Within r²SCAN+SOC, Pd3Se2 (Cmcm) is found to have a density of states within about 0.2 eV of the Fermi level of 0.591 states/eV per atom.

Within HSE06, ZrTa3Al2C2 (P3m1) is found to have a density of states within about 0.2 eV of the Fermi level of 0.281 states/eV per atom.

Within PBEsol, a (100) slab of vanadium cobalt germanide (VCoGe) (Pnma) (film 6.0 angstroms in thickness) is found to have a density of states within about 0.2 eV of the Fermi level of 0.848 states/eV per atom.

A (001) slab of Ta-Nb-W compound TaNb2W8 (C2/m) (film 6.9 angstroms in thickness) was studied in r2SCAN, where its density of states within about 0.2 eV of the Fermi level equals 0.829 states/eV per atom.

A (10-10) slab of Sc-Pd-Zn-In compound Sc2Pd4ZnIn (R-3m) (film 6.5 angstroms in thickness) was studied in GAM, where its density of states within about 0.2 eV of the Fermi level equals 0.633 states/eV per atom.

A (110) slab of Y-Au-Al compound Y4AuAl3 (P4/mmm) (film 10.1 angstroms in thickness) was studied in PBEsol, where its density of states within about 0.2 eV of the Fermi level equals 0.696 states/eV per atom.

Within HSE06, a (100) slab of Mg-Rh-Zn compound Mg3Rh2Zn4 (C2/m) (film 16.6 angstroms in thickness) is found to have a density of states within about 0.2 eV of the Fermi level of 0.262 states/eV per atom.

Within PBEsol, a (11-20) slab of C3NNb2Ti2 (R-3m) (film 6.2 angstroms in thickness) is found to have a density of states within about 0.2 eV of the Fermi level of 0.440 states/eV per atom.

Within PBEsol, the Ru-Rh-Al compound RuRh4Al5 (P4/mmm) is found to have a density of states within about 0.2 eV of the Fermi level of 0.227 states/eV per atom.

A (11-20) slab of Pd-Au-Ni-Sn compound PdAuNiSn2 (P3m1) (film 8.7 angstroms in thickness) was studied in HSE06, where its density of states within about 0.2 eV of the Fermi level equals 0.337 states/eV per atom.

Within PBEsol, a (110) slab of Fe-Ir compound Fe4Ir (I4/m) (film 13.7 angstroms in thickness) is found to have a density of states within about 0.2 eV of the Fermi level of 1.052 states/eV per atom, a spin polarisation near the Fermi level of -5.54 % and a largest spin moment on one atom of 2.918 μB.

Within r2SCAN, a (110) slab of Sc-Ni-Cu compound ScNiCu (I4mm) (film 6.8 angstroms in thickness) is found to have a density of states within about 0.2 eV of the Fermi level of 0.644 states/eV per atom.